Computed values

| compound | case | method | remark | result |
|---|---|---|---|---|
| α-quartz SiO2(10-10) with 7.6 vicinal silanols per nm² | band of the antisymmetric Si-O stretch of O bonded to two Si (one mode per cell) at the reacting site after the step O-H* + SiMe3(NMe2) → O-SiMe3* + HNMe2, 1.3 nm² cell | GGA-PBEsol | not checked against measurements; the product may have lower forms | per-cell infrared absorption intensity for light polarized normal to the surface 180 km/mol |
| amorphous In-Ga-O with In:Ga = 2:1 | In atom (bonded to 5 O at 2.08 to 2.29 Å), defect-free quenched configuration #7 | r²SCAN | such values missed their lab check, which had only other elements; a learned potential made the glass | C_Q(¹¹⁵In) 252 MHz; electric field gradient asymmetry parameter 0.76 |